At the r2SCAN level, tetragonal LaRhPdSnSb (P4/nmm) shows an electric field gradient V_zz at Pd of -1.28 ×10²¹ V/m², an asymmetry parameter of the electric field gradient at Pd of 0.00, a Pd quadrupolar coupling constant C_Q (absolute value) of 20.4 MHz, a highest-frequency Pd NQR line of 6.12 MHz, an electric field gradient V_zz at Sn of -14.1 ×10²¹ V/m² and an asymmetry parameter of the electric field gradient at Sn of 0.00.

According to r2SCAN+rVV10, orthorhombic CsTlAg2Cl4 (I222) has an electric field gradient V_zz at Ag of -16.7 ×10²¹ V/m², an asymmetry parameter of the electric field gradient at Ag of 0.36, an electric field gradient V_zz at Cl of 10.8 ×10²¹ V/m², an asymmetry parameter of the electric field gradient at Cl of 0.36, a Cl quadrupolar coupling constant C_Q (absolute value) of 21.4 MHz and a highest-frequency Cl NQR line of 10.9 MHz.

At the r2SCAN level, monoclinic Ti3Bi (P21/m) shows an electric field gradient V_zz at Bi of 8.61 ×10²¹ V/m², an asymmetry parameter of the electric field gradient at Bi of 0.09, a Bi quadrupolar coupling constant C_Q (absolute value) of 87.8 MHz and a highest-frequency Bi NQR line of 14.6 MHz.

At the r2SCAN level, Ta4Nb3Pd (P4/mmm) shows an electric field gradient V_zz at Pd of -8.27 ×10²¹ V/m², an asymmetry parameter of the electric field gradient at Pd of 0.00, a Pd quadrupolar coupling constant C_Q (absolute value) of 132 MHz and a highest-frequency Pd NQR line of 39.6 MHz.

According to r2SCAN+rVV10, monoclinic C15H11NO2 (P21) has an electric field gradient V_zz at N of -7.63 ×10²¹ V/m², an asymmetry parameter of the electric field gradient at N of 0.13, a N quadrupolar coupling constant C_Q (absolute value) of 3.77 MHz and a highest-frequency N NQR line of 2.96 MHz.

At the r2SCAN level, Zr2AlSe (Cmcm) shows an electric field gradient V_zz at Al of 0.39 ×10²¹ V/m², an asymmetry parameter of the electric field gradient at Al of 0.94, an Al quadrupolar coupling constant C_Q (absolute value) of 1.40 MHz, a highest-frequency Al NQR line of 0.373 MHz, an electric field gradient V_zz at Se of 1.16 ×10²¹ V/m² and an asymmetry parameter of the electric field gradient at Se of 0.20.

At the r2SCAN level, tetragonal BaIr2GaGe (P4/nmm) shows an electric field gradient V_zz at Ba of -2.14 ×10²¹ V/m², an asymmetry parameter of the electric field gradient at Ba of 0.00, a Ba quadrupolar coupling constant C_Q (absolute value) of 12.2 MHz, a highest-frequency Ba NQR line of 6.10 MHz, an electric field gradient V_zz at Ga of 0.05 ×10²¹ V/m² and an asymmetry parameter of the electric field gradient at Ga of 0.00.

At the r2SCAN+rVV10 level, Mg2Sn2Bi (P21/m) shows an electric field gradient V_zz at Bi of 18.6 ×10²¹ V/m², an asymmetry parameter of the electric field gradient at Bi of 0.63, a Bi quadrupolar coupling constant C_Q (absolute value) of 189 MHz and a highest-frequency Bi NQR line of 30.5 MHz.